First-principles data

| compound | case | theory | remark | result |
|---|---|---|---|---|
| perfect crystal of CsCl-type NiAl | pulled normal to (111) at 0 K with the lateral lattice held and no shear, in its smallest cell, which allows no slip, tension positive | PBEsol | - | normal traction at 0% strain 0.1 GPa; normal traction at 3% strain 9.1 GPa; normal traction at 6% strain 15.7 GPa; normal traction at 9% strain 20.2 GPa; normal traction at 12% strain 23.4 GPa; normal traction at 15% strain 25.6 GPa |
| a-SiO2 (normal density, bond-switching model) | reaction Si-O + HF → Si-F + H-O of one molecule with one Si-O bond, at one 1.63 Å bond picked as typical, with the attacked Si bonded to 4 O, and the leaving O to 2 Si at an angle of 130° to the bond | r2SCAN+rVV10 | this method missed its lab check on reaction energies; the glass is a bond-switching model | ΔE_r with respect to the isolated gas molecule and the empty glass host (exothermic if < 0) -0.15 eV |
| InGaZnO4 in the amorphous phase | O atom (bonded to 1 In, 1 Ga and 1 Zn; 3.01 Å from the defect) at interstitial H (charge -1; as H on metal; nearest metals Ga at 1.7 Å, Zn at 1.7 Å, Zn at 2.8 Å, Ga at 3.1 Å and Zn at 3.2 Å) | HSE06 on r2SCAN geometries | such values missed their lab check; a learned potential made the glass; usually not the lowest form at this charge | ¹⁷O quadrupole coupling constant (C_Q) 5.17 MHz |
| antiparallel bilayer of PtSe2 on ZrS2 with its upper layer shifted 7/12 of the cell's long diagonal from AbC CbA stacking | sites lettered from the bottom, anions in capitals, strained to a common lattice, AbC AcB is at 1/3 | r2SCAN+rVV10 | not checked against measurements | energy referenced to the AbC AcB stacking order 20.84 meV per unit cell; van der Waals gap (distance between facing atomic planes) 3.175 angstrom; out-of-plane potential difference (top minus bottom, in vacuum) -37.8 mV |